Simulation summary

formula & symmetry & system & method & remark & volume difference from the pure host crystal per palladium atom [Å³] \\
\hline
molybdenum & No. 229 & ordered alloy with Pd substituting for 1 of 16 Mo atoms, neutral Mo15Pd cell of symmetry Pm-3m & DFT (r2SCAN) & good to about 1 Å³ & -0.4 \\